{"compound": "gas-phase dissociative ionization e⁻ + InCl2(SMe) → InCl2 + SMe⁺ (rearranged) + 2 e⁻", "method": "ωB97M-V//ωB97X-D3(BJ)", "remark": "not checked against measurements", "0 K thermochemical threshold energy [eV]": 10.66}
{"compound": "aqueous-phase Sn–O bond breaking by the OH⁻ anion in tin silicate modeled by the SnF3-OSi(OH)3 cluster", "system": "reactants plus 3 explicit H2O, etchant conc. 1 M, hydrolysis route", "method": "ωB97M-V/C-PCM//B3LYP-D4", "remark": "this method missed its lab check; the metal has fewer neighbors than in many solids, so may react far more easily than its film; the metal may hold too few waters; ωB97M-V's barriers on metals are below measured ones; forms with a further bridge, which can be much lower, were left out", "ΔG‡ at 25 °C (maximum rise in G from the reactants or any prior minimum) [kJ mol⁻¹]": 51.5, "log10 of the Eyring rate constant per bond (s⁻¹) at 25 °C and 1 M etchant": 3.8}
{"compound": "Co-for-Ni substitution at the coincidence-site-lattice interface of NiAl(110) with O-terminated α-quartz SiO2(0001)", "system": "solute at the most open of the Ni sites, 1.74 nm² of interface per solute, matching 15:8 surface unit cells, rotated 30°, SiO2 at 2.9% and 0.8% strain", "method": "DFT-r2SCAN", "remark": "not checked against measurements; an idealized interface, with no sites tried inside the SiO2; the partner has distorted", "ΔE_seg from a substitutional site in bulk NiAl (negative = attractive) [eV]": 0.22}
{"compound": "NiSi", "space_group": "Pnma", "system": "F-O pair (F off-centre on a vacant Si site and O off-centre on a vacant Ni site), MnP type structure, 96-site supercell, 4.47 Å apart, on lattice sites 4.04 Å apart, sharing no host neighbours, F beside 3 Ni, O beside 3 Si", "method": "RPBE on rescaled r²SCAN geometries", "remark": "not checked against measurements; may include binding to the vacancies beside the guests; the interaction reaches far, so further shells and periodic images may matter", "binding energy (positive for attraction) [eV]": -0.096}
{"compound": "vitreous As2Se3", "system": "one CO2 molecule, one amorphous cell, at the diffusion path's bottleneck, nearest atom 2.23 Å from its center in the gas-free matrix, minimum penetrant–matrix distance C–As 2.92 Å", "method": "r²SCAN+rVV10", "remark": "not checked against measurements; a learned potential made the glass; a lower path may be missing", "energy barrier for permeation from the gas phase to the highest saddle point on the most favourable path through the glass [eV]": 0.93, "bottleneck energy of the easiest diffusion path through the glass, relative to the most stable site [eV]": 1.14, "change in the permeation barrier due to zero-point motion [eV]": 0.02}
{"compound": "WZ AlN(0001) between (0001)-oriented ruthenium plates with no voltage across them", "system": "8 cation planes thick, hcp Ru strained to fit the film, abrupt single-domain model, with 2/3 N added for each outermost cation at its top interface, polarized toward the top interface", "method": "RPBE on r²SCAN+rVV10 geometries", "remark": "not checked against measurements; sensitive to the k-mesh in the reference capacitor", "top-contact Schottky barrier for electrons minus that of the stoichiometric contact [eV]": -0.18}
{"compound": "fluorinated monoclinic HfO2(001), with 7.6 bridging F per nm²", "system": "C atom (in C2H5O; bonded to 3 H and C) of reacted Si(OEt)4 (split into C6H15O3Si (on Hf and O) and C2H5O (on Hf)), coverage 0.95 per nm²", "method": "HSE06 ΔSCF on r²SCAN+rVV10 geometries", "remark": "its lab check passed, but had no case like this; one of several forms of this termination; the surface is metastable, as it has a lower form; other products may be lower", "binding energy Eb of the carbon 1s level with respect to the vacuum level of the surface without adsorbates (calibrated to one measured line) [eV]": 290.20}
{"compound": "Al(CH3)3 adsorbed on Al-terminated γ-TiAl(110) precovered with 8.8 CH3 per nm²", "system": "slab area 1.37 × 10⁻¹⁴ cm² per cell", "method": "RPBE//rev-vdW-DF2", "remark": "the same calculation in rev-vdW-DF2 missed its lab check on clean surfaces; the surface itself rearranges; an adsorbed state may be short-lived; it may split as it lands; the layer has a lower arrangement that the search missed; the search may have missed a lower arrangement of the layer; may include a further rebuilding of the surface; the layer is metastable; it binds differently on the clean surface", "change in adsorption energy relative to the clean surface (positive = weaker binding) [eV]": 0.30}
{"compound": "clean rhodium (111) surface", "system": "ordered monolayer of the sulfonic acid C4H10O3S (R-SO3H → RSO3* + ½ H2, R = butyl), areal density 4.02 nm⁻², 1-molecule supercell", "method": "r²SCAN+rVV10 on rev-vdW-DF2 geometries", "remark": "this kind of calculation missed its lab check; such changes were mostly too negative", "overlayer-induced change in work function ΔW [eV]": -2.65}
{"compound": "amorphous indium gallium zinc oxide with an atomic ratio of In:Ga:Zn = 3:1:2", "system": "In atom (bonded to 6 O; 3.48 Å from the defect) at interstitial H (charge +1; as a hydroxyl; nearest metals Zn at 2.5 Å, In at 2.5 Å, In at 2.8 Å, In at 2.9 Å and Ga at 2.9 Å)", "method": "LAK on r²SCAN geometries", "remark": "such values missed their lab check, which had only other elements; a learned potential made the glass", "¹¹⁵In quadrupolar coupling constant C_Q [MHz]": 98}
{"compound": "clean GaN(10-10) surface", "system": "F atom (bonded to Mo, and to Ga of the surface; F-Mo 2.10 Å, F-surface Ga 1.95 Å) of intact adsorbed MoF6, adsorption density 1.01 nm⁻²", "method": "HSE06 ΔSCF on r²SCAN+rVV10 geometries", "remark": "not checked against measurements", "F 1s XPS chemical shift referenced to the F atom bonded to Mo in the free MoF6 molecule [eV]": -2.97}
{"compound": "atomic Al adsorbed on Al/Co-terminated CoAl(110) precovered with 7.7 Al(CH3) per nm²", "system": "slab area 0.91 × 10⁻¹⁴ cm² per cell", "method": "r²SCAN+rVV10//rev-vdW-DF2", "remark": "the same calculation in rev-vdW-DF2 missed its lab check on clean surfaces; the slab's lower magnetic state isn't used", "E_form relative to bulk Al [eV]": 0.29, "change in adsorption energy relative to the clean surface (positive = weaker binding) [eV]": 0.83}
{"compound": "C on Hf's site near the interface of monoclinic HfO2(001) on amorphous SiO2", "system": "interface 2, 0.4 Å deep in monoclinic HfO2, 7 bonds to O", "method": "DFT-r2SCAN", "remark": "one site in one model; one charge is only metastable; includes a wider rearrangement of the stack; the same calculation in HSE06 missed its lab check", "(0/-1) charge transition level above the VBM of monoclinic HfO2 [eV]": 4.62}
{"compound": "the gas-phase ligand exchange RuOF4 + GeH4 → RuH(O)F3 + GeH3F", "method": "ωB97M-V//ωB97X-D3(BJ)", "remark": "not checked against measurements; a species has a lower, rearranged form", "enthalpy of reaction at 298 K [kJ mol⁻¹]": -95.5, "free enthalpy of reaction ΔrG at 100 °C and 1 bar [kJ mol⁻¹]": -106.8, "free enthalpy of reaction ΔrG at 200 °C and 1 bar [kJ mol⁻¹]": -109.8, "free enthalpy of reaction ΔrG at 300 °C and 1 bar [kJ mol⁻¹]": -112.8, "free enthalpy of reaction ΔrG at 400 °C and 1 bar [kJ mol⁻¹]": -115.8}
{"compound": "Mn substituting for Sc at the Σ3 (112)[1-10] symmetric tilt grain boundary of L1₂ Al3Sc", "system": "areal solute density 1.22 atoms/nm²", "method": "LDA + Landauer transport", "remark": "the same calculation in r2SCAN missed its lab check on pure metals' clean boundaries; what a magnetic solute adds depends strongly on the functional; may not be converged", "added area-specific resistance vs. the undoped boundary [fΩ m²]": 0.17, "resistance-area product [fΩ m²]": 1.90, "mean electron reflectance [%]": 51.7, "Landauer conductance per unit area [×10¹⁵ S/m²]": 0.2717}
{"compound": "the aqueous oxidation of the Ge-H bond of Ge(SiH3)(OH)2-H (a cluster model of SiGe) by H2O2", "system": "3 further explicit waters, etchant at 1 mol/L, multistep oxidation", "method": "r²SCAN-D4/SMD//B3LYP-D4", "remark": "this method missed its lab check; in ωB97M-V/SMD it lies below a neighboring minimum, so is no barrier from that side", "free energy of TS1 with respect to the isolated reactants at 25 °C (Ge–O formation with 2 H transfers) [kJ mol⁻¹]": 58.8}
{"compound": "wurtzite AlN containing 8.33 at.% yttrium relative to total cations", "system": "(0001) film, -2% biaxial strain, one Al44Y4N48 SQS, lowest-barrier unconstrained switching path found, 48 f.u.", "method": "r²SCAN+rVV10", "remark": "not checked against measurements", "energy barrier to polarisation reversal, ΔEb [meV per formula unit]": 73.2}
{"compound": "Ti2AlC (titanium aluminum carbide)", "space_group": "No. 194", "system": "scandium substituting for aluminum (Sc_Al)", "method": "RPBE on r²SCAN geometries", "remark": "not checked against measurements", "solution energy of Sc relative to bulk Sc and bulk Al [eV]": 1.14}
{"compound": "Si3H8* → SiH3SiH2SiH2* + H* reaction on PF3-precovered (3.1 PF3/nm²) RuSi(110) of CsCl type with Ru/Si termination", "system": "slab area 0.97 × 10⁻¹⁴ cm² per cell", "method": "RPBE//rev-vdW-DF2", "remark": "an adsorbate has partly split", "reverse Ea relative to isolated adsorbed products [eV]": 0.26}
{"compound": "H-containing amorphous SiBCN (8 at.% H, simulated as Si28B24N54C8H10)", "system": "reaction Si-C + CH3OH → Si-OCH3 + H-C of one molecule with one Si-C bond, one 1.93 Å bond selected for a low-lying TS, attacked Si [3 N, 1 C], leaving C [2 B, 2 Si], angles 95°, 112°, 129° to the bond, bare, before the molecule", "method": "r²SCAN+rVV10", "remark": "the glass is a bond-switching model", "QTAIM charge of the attacked Si center [e]": 2.89, "net Bader charge on the departing C [e]": -2.44}
{"compound": "amorphous gallium-zinc oxide (1:2 Ga:Zn)", "system": "O atom (bonded to 1 Ga and 3 Zn; 2.99 Å from the defect) at interstitial H (charge +1; as a hydroxyl; nearest metals Ga at 2.4 Å, Zn at 2.5 Å, Zn at 2.6 Å, Zn at 2.8 Å and Ga at 2.9 Å)", "method": "LAK on r²SCAN geometries", "remark": "such values missed their lab check; a learned potential made the glass; includes a lasting rearrangement of the glass", "¹⁷O QCC (C_Q) [MHz]": -2.09}
{"compound": "amorphous indium gallium zinc oxide with an atomic ratio of In:Ga:Zn = 1:3:6", "system": "Zn atom (bonded to 5 O; 3.50 Å from the defect) at an O vacancy with one H 2.9 Å away (charge -1; as H on metal; the missing O was bonded to 1 Ga and 2 Zn; the metals nearest to the vacant site are Ga at 1.5 Å, Zn at 1.7 Å, Zn at 1.8 Å, Zn at 2.7 Å and Ga at 3.3 Å)", "method": "HSE06 on r²SCAN geometries", "remark": "such values missed their lab check; a learned potential made the glass; metals trap two of the electrons, and in HSE06 such forms are almost never as stable as charge +1; the sign means little, as η is near 1", "nuclear quadrupole coupling constant C_Q of ⁶⁷Zn [MHz]": 13.8}
{"compound": "F dopant at the O site of amorphous In-Ga-O with cation ratio In:Ga = 1:5", "system": "O site, originally CN = 3 with r(O–Ga) = 1.87, 1.94 Å and r(O–In) = 2.16 Å", "method": "DFT-HSE06", "remark": "a learned potential made the glass; not checked against measurements; one site in one model", "Fermi level, counted upwards from the conduction band minimum, at which the ion takes two electrons and parts into a neutral O vacancy and a distant ion (charge +1) [eV]": 0.36}
{"compound": "amorphous InGaZnO4 (cooled at 3 K/ps)", "system": "O atom (neighbours Ga at 1.79 Å (which has 4 O), In at 2.08 Å (6 O), In at 2.19 Å (6 O)), defect-free, quenched sample 7, 1 eV broadening, energy scale calibrated to ZnO's measured peak", "method": "r²SCAN with a full core hole", "remark": "such values missed their lab check; a learned potential made the glass", "rising-edge energy at 0.25 Mb in the O K-edge absorption spectrum [eV]": 532.00, "absorption-weighted mean photon energy ⟨E⟩ at the O K edge from 528 to 548 eV [eV]": 538.79, "O K-edge XAS peak position (1st of 3 peaks) [eV]": 533.3, "energy of the 2nd of 3 maxima in the oxygen K-edge X-ray absorption spectrum [eV]": 535.6, "hν at O K-edge XAS peak 3 of 3 [eV]": 547.0}
{"compound": "SnF4(001)", "system": "reaction Sn* + 4 F* + 2 CH3CN(g) → Sn vacancy + SnF4(CH3CN)2(g) at a top Sn atom (originally bonded to 6 F), periodic surface cell, 1.65 nm² in area", "method": "r²SCAN+rVV10", "remark": "not checked against measurements", "net reaction energy per atom removed [eV]": 3.11}
{"compound": "zinc blende InAs", "system": "bismuth substituting for arsenic (Bi_As), uncharged defects, concentration 1×10^20 cm^-3", "method": "r²SCAN + T-matrix and Boltzmann transport", "remark": "this method missed its lab check; the host's gap nearly or wholly closes in this functional", "defect contribution to the mean phonon scattering rate at 0.5 THz [ns⁻¹]": 0.13, "defect contribution to the mean phonon scattering rate at 1 THz [ns⁻¹]": 25, "defect contribution to the mean phonon scattering rate at 1.5 THz [ns⁻¹]": 41, "defect contribution to the mean phonon scattering rate at 2 THz [ns⁻¹]": 32}
{"compound": "parallel CdI2-type ZnCl2-on-HfS2 bilayer, AbC BcA stacked", "system": "stacking sequence read from the bottom up, capital letters denote anions, lattice-matched by strain", "method": "rev-vdW-DF2 with spin-orbit coupling", "remark": "not checked against measurements", "theoretical energy gap [eV]": 1.01}
{"compound": "the W adatom on Si-terminated C11b WSi2(112)", "system": "top atoms shifted to the lowest form found in the cut's own cell", "method": "DFT-PBEsol", "remark": "the same calculation in r2SCAN missed its lab check on pure metals' adatoms; its lowest form is W on Si's site plus Si adatom; a lower path may exist; may depend on the cell's size; this form of the face wouldn't be stable in equilibrium", "migration barrier parallel to [11-1] [eV]": 1.56, "height of the saddle point above the unreconstructed defect for motion along [11-1] [eV]": 1.43, "migration barrier across [11-1] [eV]": 1.32, "energy difference ΔE (saddle point minus unreconstructed defect) for the path across [11-1] [eV]": 1.19}
{"compound": "bixbyite In2O3", "space_group": "No. 206", "system": "nitrogen–aluminum complex (N_O–Al_In), charge 0, spin 1/2, on the In site with 6 O at a mean 2.18 Å, about C1 symmetry, nucleus: N with 1 Al at 2.01 Å and 3 In at 2.16 to 2.47 Å, part of the defect and with the most spin", "method": "DFT-HSE06", "p-projected spin magnetization within the atom's PAW sphere [electrons]": 0.519}
{"compound": "AlAs (aluminum arsenide)", "space_group": "No. 216", "system": "Cu interstitial at the As-core 30° Shockley partial dislocation, Burgers vector 1/6⟨112⟩, line along ⟨110⟩, glide plane (111), core structure: glide set, with its core atoms paired along the line, one defect per 16.1 Å of line", "method": "DFT-r2SCAN", "nearest-neighbour distance of Cu in the bulk, charge state +1 [Å]": 2.49, "q_Löwdin(Cu), bulk, defect charge +1 [e]": 0.83}
{"compound": "interstitial O near the Al2O3/As-terminated In0.5Ga0.5As(001) interface", "system": "0.4 Å into the In0.5Ga0.5As from interface 1, the upper As-terminated (001) face of In0.5Ga0.5As against Al2O3, bonded to 3 Al at charge 0, bonded to 3 Al at charge -2", "method": "HISS", "remark": "one site in one model; the defect moves or rebonds away from this site; its depth differs with its charge; the same calculation in HSE06 missed its lab check", "effective correlation energy U_eff at charge state -1 [eV]": 1.65}
{"compound": "reaction Ir(MeCp)(cod)* + O* → Ir(cod)* + cyclo[C(CH3)CH(O)CHCHCH]* on Ir(100)", "system": "cod: 1,5-cyclooctadiene", "method": "optB88-vdW//rev-vdW-DF2", "remark": "the same calculation in rev-vdW-DF2 missed its lab check; the path may rise further; only an estimate, as no saddle converged; the top lies below the separated reactants or products", "Ea relative to separately adsorbed reactants [eV]": -0.05}